Simulation summary

| Formula | Symmetry | Functional | Result |
|---|---|---|---|
| C₂₆H₁₆N₈O₂ | P1̄, no. 2 | r²SCAN+rVV10 | energy above hull 307 meV/atom; cohesive energy 5.37 eV/atom; density 1.51 g/cm³ |
| YScSn | P4/nmm, no. 129 | r²SCAN | elastic constant (C11) 108 GPa; elastic constant (C12) 55.6 GPa; elastic constant (C13) 32.7 GPa; elastic constant (C33) 159 GPa; elastic constant (C44) 41.5 GPa; elastic constant (C66) 71.1 GPa |